* CaNi4As2 [P42/mnm]: r2SCAN+rVV10 plasma frequency along the direction where it is highest 3.55 eV, maximum-to-median ratio of the three principal plasma frequencies 1.2
* PdHf2Se6 [C2/m]: r2SCAN+rVV10 plasma frequency along the direction where it is highest 3.44 eV, maximum-to-median ratio of the three principal plasma frequencies 1.8